DFT results

[PBEsol] 3R β-CuCNS, Se on the N site (Se_N), 1 out of 13: substitution energy = 3.23 eV
[HSE06] Al5P2As2Sb (010) (#8), 4.0 Å thick film: mean distance to the nearest neighbour = 2.360 Å, distance between the film's outermost nuclei = 3.245 Å, shortest distance between two atoms = 2.285 Å
[MVS] Ga2InNi2, (10-10) surface slab, about 11 Å thick, orientation given in the ordered crystal's axes, with lead in place of the outermost gallium: work function = 4.17 eV
[LAK] Y2SiS (I41/amd): density of states within about 0.4 eV of the Fermi level = 0.170 states/eV per atom
[HSE06] CoNiCu2 (P3m1), (11-20) surface, 6.2 Å film: magnetic moment = 0.73 μB per atom
[rev-vdW-DF2] Ga4TeSe2S (#10): hole mass (harmonic mean over directions) = 0.218 m_e
[HSE06@PBE] KHgSe (C2/m), (001) surface, 14.5 Å film: electron affinity = 2.26 eV
[PBEsol] Ni3Co13 (#38), neutral Co-site vacancy (V_Co) (site 6 of 7), supercell of 32 atoms: density of states within about 0.4 eV of the Fermi level = 1.000 states/eV per atom, spin polarisation near the Fermi level = -57.49 %, net spin moment of the cell = 44.56 μB, largest spin moment on one atom = 1.703 μB
[TPSSh] TiAu3NaTe4 (#215), Se on the Te site (Se_Te), doped with 25% selenium: calculated widest gap near the Fermi level = 1.103 eV, calculated gap between filled and empty levels = 1.103 eV
[PBEsol] ScCo2Mg (Cmcm): transverse speed of sound in a polycrystal = 3.276 km/s, elastic Debye temperature = 452.8 K
[r2SCAN+SOC] AuLuSi (11-20) (#187), 6.4 Å thick film: work function = 4.28 eV
[r2SCAN] Al3GaAs2P2 (#6), neutral Ga-site vacancy (V_Ga), pure-element reservoirs, 32-atom supercell: formation energy = 4.71 eV
[PBEsol] Rh2In9 (P21/c) (remark: without LO-TO splitting): highest zone-center phonon = 226 cm⁻¹
[r2SCAN] ZnPt2Rh (#65), neutral Pt-site vacancy (V_Pt), supercell of 32 atoms: density of states within about 0.4 eV of the Fermi level = 0.755 states/eV per atom
[TM] AlGa5N4As2 (#8), neutral As-site vacancy (V_As) (next to 2 Al and 2 Ga), supercell of 36 atoms (remark: doubtful): net spin moment of the cell = 0.260 μB, largest spin moment on one atom = 0.015 μB
[PBEsol] TiHf2NbC4 (P2/m), neutral Hf-on-Nb antisite, 32-atom cell, from the pure elements: formation energy = -0.47 eV